Calculated properties

Formula & Space group & Functional & Calculated E$_{g}$^dir − E$_{g}$ (TASK) [eV] \\
\hline
CdGe$_{2}$O$_{5}$ & No. 2 & TASK & 0.15 \\